monoclinic ordered W0.5Mo0.5O3 (space group Pm, monoclinic), sheet, 2 layers by HSEsol (remark: doubtful) → E_vac − E_VBM 8.74 eV
tetragonal La6YSe8 (space group I4/mmm, tetragonal), neutral lanthanum vacancy defect, 30-atom cell by r2SCAN → mean outward relaxation of the nearest neighbours around the defect 0.000 Å, maximum atomic displacement in the host lattice 0.042 Å
orthorhombic ordered Sc0.5Al0.5N (space group Pmc21, orthorhombic), neutral aluminum vacancy defect, 32-atom cell by RS-DDH → calculated occupied-unoccupied gap 1.607 eV, net spin magnetization integrated over the cell 1 Bohr magnetons, largest atomic spin magnetic moment 0.276 Bohr magnetons
HgZnC4N4S4 (space group P1), Te substituting for S, 1 in 8 by DD-RSH-CAM → calculated max. energy gap near E_F 4.541 eV, calculated occupied-unoccupied gap 4.541 eV